hybrid DFT (HSE06) gives orthorhombic ordered In0.75Ga0.25Sb0.25As0.75 (Amm2, orthorhombic) ((100) in-plane biaxial strain of +3.6%) a computed VBM–CBM gap of 0.0 eV.

MACE-MPA-0 (machine-learned potential) gives tetragonal ordered In0.2Al0.8P (I-4m2, tetragonal) a compression modulus of 91 GPa.

hybrid DFT (HSE06) predicts that cubic TaFe2Al (Fm-3m, cubic) (constrained to the VFe2Al lattice) has a total magnetic moment per atom of 0.0 μB/atom.

hybrid DFT (HSE06) predicts that rhombohedral ordered CdS0.25Se0.25Te0.5 (R3m, rhombohedral) ((0001) in-plane biaxial strain of +0.5%) has a cell length a of 4.467 angstrom, a lattice constant c of 43.48 angstrom, a volumetric mass density of 5.409 g/cm^3, an avg. NN distance r_NN of 2.683 angstrom, a shortest bond length from Se to its first coordination sphere of 2.654 angstrom and a largest Se–ligand distance in the first coordination shell of 2.703 angstrom.